Calculated properties

formula & space group & case & theory & remark & γ$_{surf}$ [J/m²] & experiment \\
\hline
Cd$_4$SiAs$_4$ & P$\bar{4}$2$_1$c & (210) surface & r2SCAN+rVV10 & perhaps lowered by a distortion & 0.49 & - \\
CdZn3Se4 & Pmn21 & (120) surface & r2SCAN+rVV10 & - & 0.49 & - \\
Na$_2$ZnF$_4$ & Pbam & (011) surface & r²SCAN & - & 0.63 & - \\
KNaSb$_2$Se$_4$ & P$\bar{1}$ & (10$\bar{1}$) surface & r2SCAN+rVV10 & - & 0.27 & - \\
La$_4$As$_2$O$_4$S$_5$ & P1 & (102) surface & r2SCAN+rVV10 & - & 0.74 & - \\
ZnBe$_3$Se$_4$ & Pmn2$_1$ & (210) surface & r2SCAN+rVV10 & - & 0.60 & - \\
orthorhombic holmium chromite & - & (121) surface & r2SCAN+U & - & 1.76 & - \\
gallium arsenide (GaAs) & - & (311) surface & r2SCAN+rVV10 & - & 1.04 & GaAs (F-43m): surface energy 0.76 J/m² ((110) face, fracture surface energy) \\